Within DFT-r2SCAN, neutral Ni on the Rh site in tetragonal Rh4Ni (space group I4/m, tetragonal) (Rh-rich environment, 30 atoms per supercell) is found to have a formation energy of 0.05 eV. Within r2SCAN0+SOC, Pb4SnGeBr12 (space group C2/m) is found to have a computed bandgap of 3.37 eV. Within DFT-r2SCAN, the trigonal HgGeS(11-20) surface (space group P3m1, trigonal) (d_slab = 8.9 Å) is found to have an ionization energy of 5.23 eV. Within DFT-PBEsol, KLiZnTe2 (space group I-4m2) is found to have a cell volume per atom of 27.6 Å^3/atom. A neutral missing Te atom (site 1 of 4) in trigonal Hg3SeTe2 (space group P3m1, trigonal) (36-atom host supercell) was studied in M06-SX, where its computed occupied-unoccupied gap equals 0.062 eV. Within PBEsol+DMFT, RhCoAl2 (space group P4/mmm) is found to have a long-time d-shell moment in the paramagnet (maximum over sites) of 0.238 μB, a maximum instantaneous local moment of a d shell of 1.359 μB and a m*/m_band of 1.376. the tetragonal YNi4As2(001) surface (space group P4_2/mnm, tetragonal) (d_slab = 5.6 Å) was studied in DFT-HSE06 (remark: doubtful: it includes the strain energy of another functional's geometry), where its surface energy σ equals 1.61 J m-2. CsLaIn2I6 (space group R3) was studied in DFT-HSE06, where its computed widest band gap in the vicinity of the Fermi level equals 3.157 eV and its computed occupied-unoccupied gap equals 3.157 eV. Se-site Sb in monoclinic Gd5Se2O10Br3 (space group C2/m, monoclinic) (1 out of 4) was studied in HISS, where its computed widest band gap in the vicinity of the Fermi level equals 3.599 eV, its computed occupied-unoccupied gap equals 1.448 eV, its total spin magnetic moment of the cell equals 71 μB and its maximum spin magnetic moment on a single atom equals 6.934 μB. antiperovskite Co3SnC (space group Pm-3m) was studied in PBEsol+DMFT, where its long-time d-shell moment in the paramagnet (maximum over sites) equals 0.279 μB and its maximum instantaneous local moment of a d shell equals 1.416 μB. Within DFT-r2SCAN, Ti6O2N (space group P42/mnm) is found to have a cell volume per atom of 12.2 Å^3/atom. A neutral missing In atom in orthorhombic Sc2InGaN4 (space group Pmmm, orthorhombic) (32-atom cell, μi = μi(pure element)) was studied in r2SCAN+D3(BJ), where its formation energy equals 4.35 eV.